Zr3O5Cl2 (C2/m) was studied in r2SCAN, where its ΔHf equals -3.3 eV atom⁻¹.

Rb16K16NaO8Cl15 (P2) was studied in r²SCAN+rVV10, where its ΔHf equals -1.7 eV atom⁻¹.